First-principles data

At the r2SCAN level, the (010) surface of ZnBe2O3 (Cmc21) shows an ionization energy of 6.75 eV.
According to r²SCAN+rVV10, CuTe2Cl (P21/c) has an energy of formation of -0.37 eV/atom.
According to r2SCAN, the (001) surface of Sr2Pt2Cd (Immm) has a work function of 2.26 eV.
At the r²SCAN+rVV10 level, La2BiO2 (I4/mmm) shows a volume of 23.3 Å³/atom.
At the r2SCAN level, ReRhPd2Pt (P-3m1) (remark: the magnetic order is undecided) shows a largest atomic moment of 0.28 μB, a magnetisation of 0.06 T, a size of the spin polarisation at Fermi level of 19 % and a lead of parallel spins over the best other order of 0.0 meV per magnetic atom.
According to r2SCAN, orthorhombic Sr2ScGaO5 has an energy of formation of -3.08 eV/atom.
According to VASP (PBE, half hole), a surface of NC–Si–Si(CH2)–F dimers strained by +1.5% has a N 1s shift of -1.06 eV and a Si 2p shift of the right atom of 0.85 eV.
According to r2SCAN, PON(101) (I2_12_12_1) (remark: may be polar) has a surface energy of 2.02 J/m2.
At the r²SCAN+rVV10 level, Rb3BN2 (I4/mmm) shows an energy of formation of -0.50 eV/atom.
According to our DFT code (r²SCAN), BAs doped to 10^18.55 cm⁻³ with beryllium and grown at 900 °C with the anion chemical potential a fraction 1 of the way from the anion-poor to the anion-rich limit (remark: in holes, at the solubility limit) has a log10 of the doping limit per cm³ of 19.52.
At the r2SCAN level, V4Cr8B16H (Cmm2) (no spin) shows a density of 5.82 g/cm³, a cohesive energy of 5.61 eV/atom and a states at Fermi level of 0.602 per eV per atom.
According to r2SCAN, CuZn (P4/nmm) has a density of 8.54 g/cm³, an energy above competing phases of 42 meV/atom and a states at Fermi level of 0.24 per eV per atom. As measured, CuZn (zhanghengite, Pm-3m) has a density of 8.32 g/cm³ (calculated from X-ray cell).
According to HSE06, Rh(AsF6)F2 (P-1) has a calculated least direct gap of 3.44 eV.
According to r2SCAN, Pd8H (F-43m) has a net moment of 0.25 μB/atom.
According to r2SCAN, the (20-1) surface of Li2Ac3Rh7 (Cm) has a surface energy of 1.20 J/m2.
At the r²SCAN+D4 level, PtSeS (P3m1) shows a density of 8.43 g/cm³ and an energy above competing phases of 11 meV/atom.